Simulation summary

Task: estimate the r2SCAN+rVV10 result for a (112̄0)-oriented surface of hexagonal RbMo₃Te₃ in P6₃/m, no. 176.
Answer: work function 3.80 eV

Q: What does DFT (r2SCAN) give for a (112̄0)-oriented surface of hexagonal Ta₂Cr₃Si in P6₃/mmc, no. 194 (treated as non-magnetic)?
A: The work function is 3.95 eV.